First-principles data

## two-atom system of uncharged Zn and Se in free space, lowest state found, referenced to the free atoms
scalar-relativistic ωB97M-V results
remark: not checked against measurements
interatomic potential at 1.2 Å: 39.81 eV
interatomic potential at 1.3 Å: 24.89 eV
interatomic potential at 1.4 Å: 15.28 eV
interatomic potential at 1.5 Å: 9.006 eV
interatomic potential at 1.6 Å: 4.928 eV
interatomic potential at 1.8 Å: 0.697 eV

## SbH2 + F⁺ + 2e⁻ channel in the electron ionization of gas-phase SbH2F
B2GP-PLYP-D3(BJ)//ωB97X-D3(BJ) results
remark: not checked against measurements
thermodynamic threshold (T = 0 K): 21.66 eV

## the aqueous equilibrium [Fe(NH3)5(H2O)]²⁺ + NH3 ⇌ [Fe(NH3)6]²⁺ + H2O
r²SCAN-D4/SMD//B3LYP-D4 with 12 explicit outer waters results
remark: the same calculation in ωB97M-V/SMD missed its lab check; the method's mean absolute error on like measurements is 1.9 log units
binding constant expressed as log10 K at 25 °C: 2.9

## IrZr2 (space group I4/mcm, no. 140), at the r2SCAN equilibrium geometry
HSE06 + Boltzmann transport with a constant mean free path results
remark: not checked against measurements; the lattice has imaginary phonons at 295 K in one or more functionals
transverse orbital magnetoresistance Δρ/ρ at Bλ = 100 T nm (averaged over three axes): 1.6 %
transverse orbital magnetoresistance Δρ/ρ at Bλ = 1000 T nm (averaged over three axes): 42 %
orbital Δρ/ρ (B ∥ I, three-axis average, Bℓ = 100 T nm): 0.82 %
orbital Δρ/ρ (B ∥ I, three-axis average, Bℓ = 1000 T nm): 13 %

## neutral loss of OH on electron ionization of gaseous ZrF2(OH)2 (products: ZrF2(OH)⁺ + OH + 2 e⁻)
PBE0-D3(BJ)//ωB97X-D3(BJ) results
remark: not checked against measurements
thermodynamic threshold (T = 0 K): 12.66 eV

## the gas-phase ion-pair formation e⁻ + SbFCl → SbF⁺ + Cl⁻ + e⁻
ωB97M-V//ωB97X-D3(BJ) results
remark: not checked against measurements
thermodynamic threshold (T = 0 K): 8.33 eV

## 4H-SiC (space group P63mc), P on Si's site next to a vacancy of Si, in the lowest form on its migration path
r²SCAN results
remark: a rival form or path lies close; not checked against measurements
Ω_rel for q = -2 with E_F at the valence-band maximum: 1.2 Å3
defect relaxation volume in charge state -2 at E_F = E_CBM: 0.5 Å3

## zinc blende AsGa (space group F-43m, no. 216), (V(Ga) + V(As)) complex, in the q = 0 charge state
r²SCAN results
mean Bader charge on 3 As atoms at 2.8 Å from the defect centre: -0.52 e
mean Bader charge on 3 Ga atoms at 3.6 Å from the defect centre: 0.61 e
mean Bader charge on 6 Ga atoms at 4.1 Å from the defect centre: 0.64 e
mean Bader charge on 3 Ga atoms at 4.9 Å from the defect centre: 0.64 e
mean Bader charge on 2 As atoms at 5.1 Å from the defect centre: -0.67 e